With HISS, we obtain for Sn7InAu2 in #1 (remark: doubtful) a formation energy referenced to the Ccce phases of AuSn4 and AuIn4 of -7.916 meV atom⁻¹.